formula, symmetry, method, Voigt–Reuss–Hill shear modulus [GPa], VRH-averaged elastic modulus E [GPa], C11 [GPa], C12 [GPa], C44 [GPa], ν (Hill average)
Zn3BeSe4, P-43m, AM05+U, 33.99, 87.01, 95.99, 50.94, 44.78, 0.280